At the RPBE on r²SCAN geometries level, vacancy-assisted Be migration in tungsten silicide (space group #139) (on Si's site, paired with a vacancy of Si) (remark: not checked against measurements; activation energies built on it missed their lab check) shows a migration barrier (within the (001) plane) of 0.65 eV, a upper bound on the migration barrier (in all three dimensions) of 1.45 eV and a top of the highest hop in which the guest moves (above the lowest guest-vacancy pair) of 0.65 eV.

At the DFT-PBEsol level, a single Au adatom on Cu(110) under 1.5% of biaxial tension (remark: the same calculation in r2SCAN+rVV10 missed its lab check on metal adatoms) shows an adsorption energy from the free atom (negative if bound) of -3.955 eV.

At the ωB97X-D3(BJ) level, gaseous SbCl2(NEt2)⁺ (doublet, cation of: dichloro(diethylamido)antimony) (remark: the ion is at best metastable) shows a highest Hirshfeld spin population on one Cl atom of 0.03 and a Hirshfeld spin population on the diethylamido ligand of 0.96.

According to PBEsol ΔSCF on r²SCAN+rVV10 geometries, a surface Ge atom (bonded to 2 Ge, and to N of the adsorbate; 0.2 Å above the adsorbate-free surface's top heavy atom) beside reacted NH (inserted into a surface Ge-Ge bond) on pristine p(2×2)-reconstructed Ge(100) with buckled dimers (coverage 0.78 per nm²) (remark: a 3p hole stands in for the 3d one; other products may be lower) has a core-level Ge 3d5/2 binding energy (from the vacuum level of the adsorbate-free surface, calibrated to one measured line) of 33.74 eV and a core-level Ge 3d5/2 binding-energy shift (relative to the substrate's own line) of -0.09 eV.

At the rev-vdW-DF2//r²SCAN+rVV10 level, the reaction CaCl2* + TMEDA(g) → CaCl2(TMEDA)* (TMEDA = tetramethylethylenediamine) at a top Ca atom (originally bonded to 5 O) on (100)-oriented CaO with a clean surface (1.37 nm² cell) (remark: not checked against measurements; a state may be metastable) shows a reaction energy of the ligand's uptake of -0.67 eV.

According to r²SCAN on HSE06 geometries, C$_{O}$-Si$_{Hf}$ in hafnium zirconate (space group #7) (polar orthorhombic phase, Hf and Zr in alternate (001) planes, charge +1, spin 1/2, on the O site with 2 Hf and 1 Zr at a mean 2.11 Å, about C1 symmetry, nucleus: Si with 3 O at 1.65 to 1.70 Å and 1 C at 1.85 Å, part of the defect, 1.85 Å from the atom with the most spin) (remark: the isotropic part lacks core polarization) has an isotropic ²⁹Si hyperfine coupling a of 44.7 MHz and an axial ²⁹Si hyperfine coupling b (A∥ = a + 2b) of -2.98 MHz.

At the HSE06 on r²SCAN+rVV10 geometries level, AlN:Ca,Sn (25 and 25 cat%, respectively), layered hexagonal structure with the layers fixed flat (stress-free, one quasi-random Al24Ca12Sn12N48 cell) (remark: not checked against measurements) shows a highest filled level relative to the wurtzite phase's (aligned at the anions) of 0.29 eV and a lowest empty level relative to the wurtzite phase's (aligned at the anions) of 0.31 eV.

At the r²SCAN + harmonic transition-state theory level, C migration by the interstitial mechanism in TiAlN2 (space group I41/amd) (at rest C takes a site of N and pushes that atom out, in the slowest direction, along [001]) (remark: not checked against measurements; most of the impurity would be trapped at vacancies, so a measured diffusivity would be lower) shows a log10 of the diffusivity in m²/s (100 °C) of -39.7, a log10 of the diffusivity in m²/s (400 °C) of -24.6, a log10 of the diffusivity in m²/s (800 °C) of -17.7, an activation energy of diffusion (Arrhenius slope at 400 °C) of 2.50 eV and a log10 of the diffusion prefactor D0 in m²/s (400 °C) of -5.9.

At the r²SCAN+rVV10 level, a slab of hexagonal wurtzite AlN(0001) in contact on both sides with the (0001) surface of short-circuited ruthenium electrodes (8 cation planes thick, hcp Ru strained to fit the film, abrupt single-domain model, with 1 N added for each outermost cation at its top interface, at the bottom electrode) (remark: this method missed its lab check; includes any change in the interface's bonding) shows a change in the electron barrier on polarization switching (pointing away from the electrode minus toward it) of -0.08 eV and an effective screening length of -0.003 Å.

At the ωB97X-D3(BJ) level, Cu(iPr-amd)(g) + TiCl$_4$(g) → CuCl(g) + Ti(iPr-amd)Cl$_3$(g) (iPr-amd: N,N'-diisopropylacetamidinate) shows a Cu-N distance (reacting bond in the first reactant) of 2.02 Å, a Cu-N Mayer bond order (reacting bond in the first reactant) of 0.97, a Hirshfeld charge on the Cu in the first reactant of 0.36 e, a Ti-Cl distance (reacting bond in the second reactant) of 2.16 Å, a Ti-Cl Mayer bond order (reacting bond in the second reactant) of 1.20 and a Hirshfeld charge on the Ti in the second reactant of 0.42 e.

According to rev-vdW-DF2//r²SCAN+rVV10, the reaction N-H* + Cu(hfac)2 → N-Cu(hfac)* + Hhfac (first ligand exchange) on NH$_2$/NH-terminated β-Si$_3$N$_4$(0001) (6.0 NH$_2$ nm⁻², 6.0 NH nm⁻²) (1.50 nm² cell) (remark: r2SCAN+rVV10 missed its lab check on barriers) has an activation barrier (from the adsorbed state) of 1.33 eV, a transition-state energy (relative to the separated reactants) of 0.15 eV and a reverse barrier (from the adsorbed products) of 0.21 eV.

According to binary-encounter-Bethe (BEB) theory on G0W0 levels//ωB97X-D3(BJ), gaseous AlMe2(dmp) (name: (3-dimethylaminopropyl)dimethylaluminium) (remark: not checked against measurements) has an electron-impact ionization rate coefficient (Maxwellian electrons, kT = 2 eV) of 7.9e-16 m³/s, an electron-impact ionization rate coefficient (Maxwellian electrons, kT = 3 eV) of 6.1e-15 m³/s, an electron-impact ionization rate coefficient (Maxwellian electrons, kT = 5 eV) of 3.8e-14 m³/s and an electron-impact ionization rate coefficient (Maxwellian electrons, kT = 10 eV) of 1.9e-13 m³/s.

According to LAK on r²SCAN geometries, the metal atom (of those within 4 Å) whose 1s level changes most at interstitial H (charge +1) in amorphous In-Ga-Zn oxide (In:Ga:Zn = 1:1:2) (remark: such values missed their lab check; a learned potential made the glass; some sites include a lasting rearrangement of the glass) has a size of the quadrupole coupling C_Q of ⁶⁷Zn (mean over 17 sites where that is Zn) of 23.4 MHz, a size of the quadrupole coupling C_Q of ⁶⁷Zn (lowest of 17 sites where that is Zn) of 13.0 MHz, a size of the quadrupole coupling C_Q of ⁶⁷Zn (highest of 17 sites where that is Zn) of 50.8 MHz, a scatter (1σ) of the size of the quadrupole coupling C_Q of ⁶⁷Zn (over 17 sites where that is Zn) of 9.4 MHz, a size of the quadrupole coupling C_Q of ⁷¹Ga (mean over 11 sites where that is Ga) of 17.2 MHz and a size of the quadrupole coupling C_Q of ⁷¹Ga (lowest of 11 sites where that is Ga) of 7.0 MHz.

At the LAK on r²SCAN geometries level, an O atom (bonded to 3 Ga at 1.83 to 2.07 Å) in amorphous-phase Ga$_2$O$_3$ (defect-free, quenched sample 7) (remark: such values missed their lab check; a learned potential made the glass) shows a quadrupole coupling C_Q of ¹⁷O of 5.06 MHz.

According to DFT (r2SCAN), Li on Ga's site next to interstitial F in wurtzite GaN (space group P63mc) (net spin 0 μB at charge -1 and 1 μB at charge -2) (remark: a lower electronic state was found; from an extrapolated curve; such values missed their lab check) has a relaxation energy (charge -2, from the geometry of charge -1) of 3.40 eV.

According to ωB97M-V//ωB97X-D3(BJ), the reactant complex of the gas-phase ligand exchange W(CH3)6 + Zn(C2H5)2 → W(C2H5)(CH3)5 + Zn(C2H5)(CH3) (singlet) (remark: not checked against measurements) has an enthalpy at 298 K relative to the separated reactants of -18.7 kJ/mol.

At the r²SCAN+rVV10 level, the reaction Si-O + HBr → Si-Br + H-O of one molecule with one Si-O bond in amorphous Hf2Si2O5N2 (at one 1.68 Å bond picked as typical, with the attacked Si bonded to 2 O and 2 N, and the leaving O to 1 Si and 2 Hf at angles of 92° and 127° to the bond) (remark: this method missed its lab check on reaction energies; a learned potential made the glass; other bonds change too; the search is unsure in glasses with a metal; the molecule falls apart with no barrier; the attacked bond doesn't fully break) shows a free energy of reaction (each gas at 1 bar, 25 °C) of 1.49 eV, a free energy of reaction (each gas at 1 bar, 400 °C) of 2.09 eV and a free energy of reaction (each gas at 1 bar, 900 °C) of 2.86 eV.

At the r²SCAN on HSE06 geometries level, C on O's site next to Si on Hf's site in HfO2 (space group Pca21) (charge +1, spin 1/2, on the O site with 4 Hf at a mean 2.18 Å, about C1 symmetry, nucleus: Si with 3 O at 1.66 to 1.68 Å and 1 C at 1.85 Å, part of the defect, 1.85 Å from the atom with the most spin) (remark: the electron may be partly the host's own; the isotropic part lacks core polarization) shows an isotropic ²⁹Si hyperfine coupling a of 37.0 MHz and an axial ²⁹Si hyperfine coupling b (A∥ = a + 2b) of -2.88 MHz.

According to hybrid DFT (HSE06), Sb_Si at a Si dangling-bond site backed by three Si atoms near the Si(001)/Si$_2$N$_2$O interface (1.0 Å into the Si from interface 2) (remark: one site in one model; not checked against measurements) has a passivation reaction energy (negative if exothermic) exchanging atoms with rhombohedral Sb and Si (Fermi level at mid-gap of Si) of -0.97 eV.

According to DFT (r2SCAN), La-doped rocksalt ZnO with La on 4.17% of cation sites and charge-compensating cation vacancies on 2.08% (stress-free, one quasi-random Zn45La2O48 cell) (remark: the same calculation in r2SCAN+rVV10 missed its lab check) has an energy relative to the wurtzite phase of 197.0 meV per formula unit.

At the r²SCAN+rVV10 level, Zn3 cluster adsorbed on clean RuAl(110) (lowest form found, unreacted with the surface) (remark: this method missed its lab check; the program warned about an electronic state; the slab's magnetism may be an artefact) shows a binding energy per atom against isolated adatoms (positive if bound) of 0.20 eV, an energy to detach one atom as an isolated adatom of 0.32 eV, an energy per atom relative to the bulk metal of -0.50 eV and a binding energy per atom against free atoms (positive if bound) of 2.19 eV.

At the optB86b-vdW on r²SCAN geometries level, Hf migration by the vacancy mechanism in MoSi2 (space group I4/mmm) (on Mo's site, paired with a vacancy of Mo) (remark: not checked against measurements; an upper bound; activation energies built on it missed their lab check) shows a migration barrier (within the (001) plane) of 5.75 eV, a upper bound on the migration barrier (in all three dimensions) of 8.39 eV and a top of the highest hop in which the guest moves (above the lowest guest-vacancy pair) of 3.96 eV.

At the HSE06 ΔSCF on r²SCAN+rVV10 geometries level, an N atom (in C8H25HfN4; bonded to 2 C and Hf; one of 2 alike) of reacted Hf(NMe2)4 (turned into C8H25HfN4 (with H from the slab, on In and O)) on hydroxylated bixbyite In2O3(111), with 3.4 bridging OH per nm² (coverage 0.56 per nm²) (remark: its lab check passed, but had no case like this; other products may be lower) shows a core-level N 1s binding energy (from the vacuum level of the adsorbate-free surface, calibrated to one measured line) of 401.69 eV.

According to HISS, an N dangling bond (backed by two Si) near the interface of SiO2 on Si3N4 (model 2) (1.6 Å into the amorphous Si3N4 from interface 2) (remark: one site in one model; shallow levels aren't counted) has a stable charge with the Fermi level at the VBM of amorphous Si3N4 of 0.00 e and a stable charge with the Fermi level at the CBM of amorphous Si3N4 of -1 e.

According to G0W0@ωB97X-D3(BJ)//ωB97X-D3(BJ), gaseous Mn(OH)(Me-amd) (name: (N,N'-dimethylacetamidinato)(hydroxo)manganese) (remark: not checked against measurements) has a binding energy of occupied level 25 (counted from the highest, with levels of like energy grouped) of 17.3 eV, a binding energy of occupied level 26 (counted from the highest, with levels of like energy grouped) of 21.2 eV, a binding energy of occupied level 27 (counted from the highest, with levels of like energy grouped) of 23.0 eV, a binding energy of occupied level 28 (counted from the highest, with levels of like energy grouped) of 23.8 eV, a binding energy of occupied level 29 (counted from the highest, with levels of like energy grouped) of 26.5 eV and a binding energy of occupied level 30 (counted from the highest, with levels of like energy grouped) of 28.7 eV.

At the r²SCAN with HSE06 band edges level, a N$_{i}$ center in cubic scandium sesquioxide (space group #206) (remark: a lower state may be missing) shows a zero phonon line (electron capture at charge 0) of 2.93 eV, a relaxation energy (electron capture at charge 0) of 1.10 eV, a mean phonon energy (electron capture at charge 0) of 94 meV, a lower bound on the Huang Rhys factor (electron capture at charge 0) of 11.7, a classical barrier to nonradiative capture (electron capture at charge 0) of 0.76 eV and an emission width at 300 K (electron capture at charge 0) of 0.78 eV.

At the ωB97M-V/C-PCM//B3LYP-D4 level, the scission by aqueous HF$_2$⁻ of the Ge–N bond in a GeF$_3$-NHGe(OH)$_3$ cluster modeling the oxidized surface of germanium nitride (3 further explicit waters, etchant at 1 mol/L, an alternative to the lowest path found, associative path) (remark: this method missed its lab check; rough, as a constrained structure stands in for a saddle) shows a Gibbs energy barrier at 25 °C (largest rise from the reactants or any minimum reached first) of 40.0 kJ/mol.

At the r²SCAN with a full core hole level, an O atom (neighbours Ga at 1.82 Å (which has 4 O), Zn at 1.99 Å (4 O), In at 2.09 Å (5 O); 2.85 Å from the defect) at an O vacancy (charge +2; the missing O was bonded to 2 In and 1 Ga; nearest metals In at 2.2 Å, Ga at 2.9 Å, Zn at 3.2 Å, In at 3.4 Å and Ga at 3.8 Å) in amorphous In-Ga-Zn oxide (In:Ga:Zn = 2:1:1) (remark: such values missed their lab check; a learned potential made the glass) shows a shift of the onset of the O K-edge absorption (relative to the same atom without the defect) of -0.57 eV and a shift of the centroid of the O K-edge absorption (relative to the same atom without the defect) of 0.01 eV.

According to RPBE on r²SCAN geometries, substitutional germanium on an ruthenium site in a-Ru$_{37}$Ta$_{37}$N$_{26}$ (mean over sites) (remark: not checked against measurements; a learned potential made the glass; only 2 sites gave a value) has a substitution energy (against bulk Ge and bulk Ru) of -0.16 eV.

At the r²SCAN+rVV10 level, GaN (wurtzite), In content 8.33% of cation sites ((0001) film at 0% biaxial strain, one quasi-random Ga44In4N48 cell, lowest unconstrained path found for polarization reversal in 48 formula units) shows a volume per cation site (at the transition state) of 23.69 Å³, a c/a ratio (at the transition state) of 1.659 and a calculated band gap (at the transition state) of 1.94 eV.

At the rev-vdW-DF2 level, Al(CH$_2$CHCH$_2$)(CH$_3$)$_2$ adspecies on the Al termination of NiAl(100) (remark: this method missed its lab check) shows an adsorption energy (negative if bound) of -2.67 eV and a formation energy (against Al(s), CH4(g) and H2(g)) of 1.94 eV.

At the DD-RSH-CAM level, Cr on Al's site in GaAl3P4 (space group P-43m) (an ordered alloy) (remark: this method missed its lab check) shows a highest stable charge of 1 e and a lowest stable charge of -1 e.